Computed values

Task: estimate the r²SCAN result for tetragonal HfFeInAl₄ in P4/mmm, No. 123.
Answer: shear modulus 69 GPa and Young's modulus 169 GPa

Task: estimate the TASK result for tetragonal CaLuAlO₄ in P4/nmm, No. 129.
Answer: calculated excess of the least direct gap over the band gap in TASK 0.44 eV

Q: What does r²SCAN give for rhombohedral MnVO₃ in R3̄, No. 148?
A: The formation energy is -2.40 eV/atom.

Task: estimate the r²SCAN result for tetragonal Na₂PtPb₄ in P4/mmm, No. 123.
Answer: volume 27.0 Å³/atom

Task: estimate the HSE result for monoclinic Pd₃TeSe₅ in P2₁, No. 4.
Answer: calculated band gap 0.95 eV

Task: estimate the r2SCAN+rVV10 result for hexagonal GeSb2Te4 in R-3m.
Answer: net magnetic moment 0.00 μB/atom

Task: estimate the r2SCAN+U result for La2MgCoO6 in P21/c.
Answer: largest atomic moment 0.97 μB, magnetisation 0.00 T and lead of parallel spins over the best other order -1 meV per magnetic atom

Task: estimate the r²SCAN result for rhombohedral Rb₃Au₃As₂ in R3̄m, No. 166.
Answer: volume 30.4 Å³/atom